DFT results

- Ta2NbW3 [Cmmm], (010) surface, 6.8 Å film: r²SCAN surface formation energy 3.08 J/m²
- Pt$_2$AgCu$_4$ intermetallic [R3m], (11-20) surface, 5.4 Å film: HSE06 (remark: doubtful: it includes the strain energy of another functional's geometry) surface formation energy 1.59 J/m²
- Pt$_3$Al$_2$ intermetallic [P6$_3$/mmc], (0001) surface, 13.0 Å film: PBEsol surface formation energy 1.30 J/m²
- MoCo$_3$ intermetallic [Pmmn], (001) surface, 8.8 Å film: EAM (force field) surface formation energy 2.31 J/m²
- Sc3Pd2In3 [P-62m], (10-10) surface, 19.2 Å film: HISS (remark: doubtful: it includes the strain energy of another functional's geometry) surface formation energy 1.58 J/m²
- V2Fe3Al [P4/mmm], (110) surface, 8.0 Å film: r²SCAN (remark: doubtful) surface formation energy 2.34 J/m²
- barium strontium magnesium arsenide BaSrMgAs$_2$ [Cmc2$_1$], (100) surface, 9.0 Å film: HSE06 surface formation energy 0.84 J/m²
- Zr$_4$CuGa intermetallic [P4/mcc], (101) surface, 4.1 Å film: PBEsol surface formation energy 1.82 J/m²
- francium potassium chloride FrKCl$_2$ [R-3m], (11-20) surface, 11.7 Å film: PBEsol surface formation energy 0.21 J/m²
- potassium hexabromoosmate [C2/m], (110) surface, 11.7 Å film: HSE06 surface formation energy 0.05 J/m²
- NiTi intermetallic [Pnma], (001) surface, 10.1 Å film: HSE06 (remark: doubtful: it includes the strain energy of another functional's geometry) surface formation energy 2.29 J/m²
- PtPS [P2$_1$3], (110) surface, 8.2 Å film: LDA (remark: doubtful: it includes the strain energy of another functional's geometry) surface formation energy 1.12 J/m²